DFT results

We ran rev-vdW-DF2//r2SCAN+rVV10 on the reaction Si-H* + SiMe3(NMe2) → Si-NMe2* + SiHMe3 (SiMe3(NMe2) = (dimethylamino)trimethylsilane) on H/Si(110) (1 H on each first-layer Si) (surface cell area 1.25 nm²) (remark: r2SCAN+rVV10 missed its lab check on barriers) and found that its activation barrier (from the adsorbed state) is 2.20 eV and its transition-state energy (relative to the separated reactants) is 1.76 eV.
We ran optB88-vdW//r2SCAN+rVV10 on the reaction OH* + CF3C2H4SH → C3H4F3S* + H2O on a-HfO2 (6.7 OH/nm²) (surface cell area 1.19 nm²) (remark: r2SCAN+rVV10 missed its lab check on barriers; one patch of a glass that a learned potential made) and found that its activation barrier (from the adsorbed state) is 0.20 eV and its transition-state energy (relative to the separated reactants) is -0.98 eV.
We ran rev-vdW-DF2//r2SCAN+rVV10 on the reaction O-H* + Ru(cymene)(chd) → O-Ru(chd)(cymene·H)* (Ru(cymene)(chd) = (1,3-cyclohexadiene)(p-cymene)ruthenium) on methylated amorphous SiO2 as a model for SiOCH, with 2.8 Si–CH3 nm⁻² and 1.4 OH nm⁻² (surface cell area 1.45 nm²) (remark: r2SCAN+rVV10 missed its lab check on barriers; a lower path may exist; one patch of a glass that a learned potential made; the slab may have a lower form) and found that its activation barrier (from the adsorbed state) is 1.56 eV and its transition-state energy (relative to the separated reactants) is 0.77 eV.
We ran r2SCAN+rVV10 on the ligand transfer F* + SiCl4 → Cl* + SiFCl3, which hands Cl to a top Zr atom (originally bonded to 5 F and 3 O) on surface-fluorinated monoclinic ZrO2(-111) (F coverage: 18.0 atoms/nm²) (1.33 nm² supercell) (remark: this method missed its lab check on barriers; a higher saddle may lie on the way; the starting site has a lower form; the surface is metastable, as it has a lower form) and found that its activation barrier (from the adsorbed state) is 0.91 eV, its transition-state energy (relative to the separated reactants) is 0.46 eV and its reverse barrier (from the adsorbed products) is 0.53 eV.
When the reaction Ru(C6H6)(chd) → Ru(C6H6)* + chd (Ru(C6H6)(chd) = (benzene)(1,3-cyclohexadiene)ruthenium) on amorphous Si3N4 with 4.3×10¹⁴ cm⁻² NH2 and 4.3×10¹⁴ cm⁻² NH (surface cell area 1.16 nm²) is calculated with HSE06-D3(BJ)//r2SCAN+rVV10 (remark: r2SCAN+rVV10 missed its lab check on barriers; a lower path may exist; from a constrained structure, not a true saddle; its edge-sharing tetrahedra may be unusually reactive; one patch of a glass that a learned potential made; the slab has a lower form), the activation barrier (from the adsorbed state) is 2.70 eV and the transition-state energy (relative to the separated reactants) is 1.67 eV.
When the reaction SiMe3(NMe2) → C5H14NSi* + H* (by C-H scission; SiMe3(NMe2) = (dimethylamino)trimethylsilane) on pristine Pt(111) (surface cell area 1.07 nm²) is calculated with rev-vdW-DF2//r2SCAN+rVV10 (remark: r2SCAN+rVV10 missed its lab check on barriers; its electronic state is in doubt), the activation barrier (from the adsorbed state) is 0.61 eV and the transition-state energy (relative to the separated reactants) is -0.59 eV.
When the reaction AlMe2(OiPr) → C5H12AlO* + H* (by C-H scission, on the surface's metal atoms; AlMe2(OiPr) = isopropoxodimethylaluminium) on bare TiN(100) surface (surface cell area 1.16 nm²) is calculated with rev-vdW-DF2//r2SCAN+rVV10 (remark: r2SCAN+rVV10 missed its lab check on barriers), the activation barrier (from the adsorbed state) is 1.92 eV and the transition-state energy (relative to the separated reactants) is -0.52 eV.
When the reaction Hf(NMe2)4 → C8H23HfN4* + H* (by C-H scission; Hf(NMe2)4 = tetrakis(dimethylamido)hafnium) on pristine Ru(0001) (surface cell area 1.01 nm²) is calculated with optB88-vdW//r2SCAN+rVV10 (remark: r2SCAN+rVV10 missed its lab check on barriers; crowded by its periodic images), the activation barrier (from the adsorbed state) is 0.49 eV and the transition-state energy (relative to the separated reactants) is -2.73 eV.